crystal, symmetry, system, theory, remark, result, expt.
Li2PdSb, F-43m, -, SCAN, -, density of states within about 0.2 eV of the Fermi energy 0.294 states/eV per atom; Fermi-surface average of vF 8.553 10⁵ m/s, -
Zn3PtGa4, P4/mmm, -, DFT (r2SCAN), -, density of states within about 0.2 eV of the Fermi energy 0.348 states/eV per atom, -
MgGaAlSeS2Te, P1, -, DFT (PBEsol), -, S-wave velocity of the polycrystalline material 2.258 km/s; Debye temperature (elastic) 256.6 K, -
BaCa2Pb3S6, C2/m, -, DFT (PBEsol), -, atomic volume 25.7 A^3/atom, -
Al5P2As3, R3m, -, DFT (r2SCAN), without LO-TO splitting, highest phonon wavenumber at q = 0 (without LO–TO splitting) 460 1/cm, -
Sr2AuAs, Fm-3m, -, TM, -, enthalpy of formation -0.92 eV/atom, -
Ag2ScAlO4, P-6m2, 2 + 2 superlattice, DFT (r2SCAN), -, enthalpy of formation -2.31 eV/atom, -
TaW2MoP4, Pmm2, -, DFT (r2SCAN), -, density of states within about 0.2 eV of the Fermi energy 0.429 states/eV per atom, -
MgBr2, R-3m, -, HSE06+D3(BJ), -, calculated minimum vertical band gap 5.630 eV, MgBr2 (P-3m1): band gap 8.2 eV
ilmenite-type NaNbO3, R-3, -, HSE06+BSE, -, binding energy Eb of the lowest-energy direct exciton 1.266 eV; EX (lowest bright state) 4.529 eV; n(589 nm) with excitonic effects 2.123, -
Li2LaLuTe4, P2/m, -, HISS, -, calculated band gap 1.91 eV, -
Hf4RhCu, P4/mmm, -, hybrid DFT (HSE06), -, enthalpy of formation -0.42 eV/atom, -
CaIn2O4, Cmcm, -, r²SCAN+D4, without LO-TO splitting, highest phonon wavenumber at q = 0 (without LO–TO splitting) 639 1/cm, -
ZrCoNiSi2, I-4m2, -, RPA@PBEsol, doubtful: it includes the strain energy of another functional's geometry, enthalpy of formation -0.71 eV/atom, -
LaO, Fddd, -, DFT-LDA, -, atomic volume 24.1 A^3/atom, -
Na2HgSiS2Se2, Fmm2, -, PET-OMAD-S (machine-learned potential), without LO-TO splitting, highest phonon wavenumber at q = 0 (without LO–TO splitting) 488 1/cm, -